Computed values

Calculations on a sheet of 3R-WS2 (R3m) (1 layer) with rev-vdW-DF2 yield an E_vac − E_CBM of 4.0 eV.